Calculated properties

Compound  Space group  System  Theory  Remark  Largest displacement magnitude among host-lattice atoms [Å]
triclinic Cs2HSbSn  P-1, triclinic  neutral Cs vacancy (V_{Cs}) (15-fold site), 30 atoms per supercell  r²SCAN  -  0.202
Zr2PtGa2  P4/mbm  neutral H interstitial, 30-atom cell  r²SCAN  -  0.071
monoclinic Ge8Si3Sn  Cm, monoclinic  neutral Si vacancy (V_{Si}) (next to 3 Ge and 1 Si), 24 atoms per supercell  r²SCAN  -  2.092
Sr2Zn3Al4Si  P-4m2  neutral Al interstitial, 30-atom cell  r²SCAN  -  0.521
Pd6Sn2P  P31m  neutral C interstitial, 27-atom cell  r²SCAN  -  0.816
tetragonal In12MgSn3  P4/mmm, tetragonal  neutral In vacancy (V_{In}) (site 1 of 5), 32 atoms per supercell  r²SCAN  -  0.289
MgInF5  C2/c  neutral Mg interstitial, 28-atom cell  r²SCAN  -  1.710
tetragonal CoFe4IrSi2  P-4m2, tetragonal  neutral Ir vacancy (V_{Ir}), 32 atoms per supercell  r²SCAN  -  0.168
trigonal CaF6GaIn  P312, trigonal  neutral interstitial Li atom (Li_{i}), 27 atoms per supercell  HSE  -  1.591
monoclinic CsRbTe3  Cc, monoclinic  neutral Te vacancy (V_{Te}) (site 3 of 3), 30 atoms per supercell  GGA-PBEsol  -  0.344
rhombohedral BBe2F2FrO3  R32, rhombohedral  neutral O vacancy (V_{O}), 36 atoms per supercell  r²SCAN  -  0.156
orthorhombic MoS6Se2Ta3  Imm2, orthorhombic  neutral interstitial N atom (N_{i}), 24 atoms per supercell  r2SCAN+D3(BJ)  -  0.793
monoclinic Cl4CrLi2  C2/c, monoclinic  neutral Cr self-interstitial (Cr_{i}), 28 atoms per supercell  r²SCAN  not the ground state  1.599
Ba2TaRuO6  P4/mmm  neutral H interstitial, 30-atom cell  r²SCAN  -  0.182
monoclinic Pt2Se3  C2/m, monoclinic  neutral Se self-interstitial (Se_{i}), 30 atoms per supercell  r2SCAN+D3(BJ)  -  0.734
orthorhombic PdPt3W2  Pmm2, orthorhombic  neutral interstitial O atom (O_{i}), 36 atoms per supercell  r²SCAN  -  0.211